First-principles data

Task: estimate the r2SCAN result for C trapped at a vacancy of Ti in TiN in Fm-3m (remark: not checked against measurements).
Answer: log10 of the vacancy concentration per host atom required to trap 50% of the C at 100 °C -15.9, log10 of the vacancy concentration per host atom required to trap 50% of the C at 400 °C -8.7 and log10 of the vacancy concentration per host atom required to trap 50% of the C at 800 °C -5.4